DFT results

DFT (LDA) predicts that a (111) slab of YbPb3 (approximately 8 Å thick, with Pd on the outermost Pb sites) has a work function of 3.9 eV.

DFT-HSE06 predicts that a (100) slab of ZrPd2Cu [Pmmn, #59] (4.6 Å thick film) has a work function of 4.5 eV.